First-principles data

Within HSE06 on r2SCAN geometries, an O atom (bonded to 3 In and 1 Ga at 1.91 to 2.30 Å) in amorphous phase of In-Ga-Zn-O with 3:2:1 cation stoichiometry (quenched sample no. 8, free of defects) (remark: such values missed their lab check; a learned potential made the glass) is found to have a quadrupole coupling C_Q of ¹⁷O of -1.63 MHz.